Computed values

Crystal; Space group; Method; Volume per atom [Å³/atom]
alpha-NiMoO4; C2/m; r2SCAN+rVV10; 12.0